Simulation summary

We ran hybrid DFT (HSE06) on La on Al's site next to interstitial H in α-Al2O3 in R-3c (charge 0, spin 1/2, about C1 symmetry, nucleus: O with 4 Al at 1.88 to 2.02 Å and 1 H at 2.00 Å, 2.0 Å from the atom with the most spin) (remark: this charge is never the stable one) and found that its PAW-sphere p spin population of the atom is 0.046 electrons. We ran hybrid DFT (HSE06) on a H–Ta defect pair (H$_{i}$–Ta$_{Zr}$) in monoclinic ZrO$_2$ (charge +1, spin 1/2, about C1 symmetry, nucleus: O with 1 H at 1.92 Å, 1 Ta at 2.06 Å and 2 Zr at 2.10 to 2.17 Å, 2.06 Å from the atom with the most spin) (remark: this charge is never the stable one) and found that its PAW-sphere p spin population of the atom is 0.002 electrons. When a vacancy–Be defect pair (v$_{Al}$–Be$_{Al}$) in aluminum nitride (AlN) (charge -1, spin 3/2, about Cs symmetry, nucleus: N with 3 Al at 1.85 to 1.86 Å, 3.47 Å from the atom with the most spin, mean of 2 alike) is calculated with hybrid DFT (HSE06) (remark: a state with opposed spins is lower; the ground state is unsure), the PAW-sphere p spin population of the atom is 0.358 electrons. We ran hybrid DFT (HSE06) on Ba on Hf's site in monoclinic HfO2 in P21/c (charge -1, spin 1/2, about C1 symmetry, nucleus: O with 1 O at 2.04 Å and 4 Hf at 2.12 to 2.75 Å, with the most spin) (remark: this charge is never the stable one) and found that its PAW-sphere p spin population of the atom is 0.453 electrons.